With r²SCAN, we obtain for Si on Ru's site in amorphous Ru46W28N26 (mean over sites) (remark: not checked against measurements; a learned potential made the glass; some hops differ from the host atom's; only 1 site gave a value; sites were chosen for an easy hop of the host's atom) an E_bind to an adjacent Ru vacancy (> 0 for attraction) of 0.26 eV and a Q − Q_self for the vacancy hop, with Ru as the self-diffusing atom (barrier difference less binding) of -1.18 eV. Calculations on Pd at an Ru site in a-Ru46W28N26 (site average) with RPBE on r²SCAN geometries (remark: not checked against measurements; a learned potential made the glass; only 1 site gave a value; sites were chosen for an easy hop of the host's atom) yield an E_bind to an adjacent Ru vacancy (> 0 for attraction) of 0.34 eV. With r²SCAN, we obtain for Zn at an Ru site in a-Ru50Ta50 (site average) (remark: not checked against measurements; a learned potential made the glass; only 2 sites gave a value; sites were chosen for an easy hop of the host's atom) an E_bind to an adjacent Ru vacancy (> 0 for attraction) of -0.20 eV and a jump barrier into an adjacent ruthenium vacancy of 0.46 eV. With RPBE on r²SCAN geometries, we obtain for Zn at an Ru site in a-Ru37Ta37N26 (site average) (remark: not checked against measurements; a learned potential made the glass; only 1 site gave a value; sites were chosen for an easy hop of the host's atom) an E_bind to an adjacent Ru vacancy (> 0 for attraction) of -0.19 eV. Calculations on B at an Ru site in a-Ru70Ta30 (site average) with PBEsol on r²SCAN geometries (remark: not checked against measurements; a learned potential made the glass; some hops differ from the host atom's; sites were chosen for an easy hop of the host's atom) yield an E_bind to an adjacent Ru vacancy (> 0 for attraction) of 0.60 eV.